First-principles data

Calculations on the initial uptake of MoO2Cl2 after the inhibitor (dimethylamino)trimethylsilane (100 Pa; a full layer wherever it stays) on bare Mo(110) versus methylated amorphous SiO2 (a model of SiOCH), with 2.8 Si-CH3 and 1.4 OH per nm² (precursor supplied at 10 Pa) with transition-state theory on optB88-vdW//r²SCAN+rVV10 (no better than guessing on published processes) (remark: r2SCAN+rVV10 missed its lab check on sticking probabilities; first steps on ideal surfaces, not a film's selectivity; one patch of a glass that a learned potential made; the slab may have a lower form; this approach missed its lab check on selectivity; uptake on Mo(110) may be too high) yield a log10 of the uptake rate on Mo(110) over that on SiOCH (250 °C) of 8.8, a log10 of the uptake rate on Mo(110) over that on SiOCH (400 °C) of 7.7 and a log10 of the uptake rate on Mo(110) over that on SiOCH (550 °C) of 7.0.
Calculations on one H2O molecule in vitreous Si4O5N2 (transition state for passage through the bottleneck of one cell (ring of 6 Si, 1 N and 5 O), centred 1.91 Å from the nearest atom of the undeformed glass, tightest contact H to O at 1.88 Å) with r²SCAN+rVV10 (remark: a learned potential made the glass; for the intact gas, which may also react with the glass) yield a Bader charge of the molecule of 0.00 e, a longest bond length in the molecule of 0.970 Å, a largest displacement of an atom of the glass of 0.50 Å and a strain energy of the glass of 0.78 eV.
Calculations on ZnO (wurtzite), Mg content 33.3% of cation sites ((0001) film, -2% biaxial strain, one Zn32Mg16O48 SQS, single-domain) with DFT-LDA (remark: the same calculation in r2SCAN+rVV10 missed its lab check) yield a piezoelectric constant d33,f of a clamped film (along its normal) of 4.59 pm/V.
With HSE06 on r²SCAN geometries, we obtain for a Ga atom (bonded to 6 O; 3.67 Å from the defect) at an O vacancy holding one H (charge -1; as H on metal; the missing O was bonded to 1 In, 1 Ga and 2 Zn; nearest metals Zn at 1.9 Å, Zn at 1.9 Å, In at 2.5 Å, Ga at 2.9 Å and In at 3.4 Å) in amorphous In-Ga-Zn oxide (In:Ga:Zn = 1:1:2) (remark: such values missed their lab check; a learned potential made the glass; it may ionize in a larger cell; metals trap two of the electrons, and in HSE06 such forms are almost never as stable as charge +1; includes a lasting rearrangement of the glass) a quadrupole coupling C_Q of ⁷¹Ga of 18.6 MHz.